Mg3Ni2Si3 [Cmcm] by DFT (r2SCAN) → ρλ figure of merit along the worst transport axis 18.1 ×10⁻¹⁶ Ω m²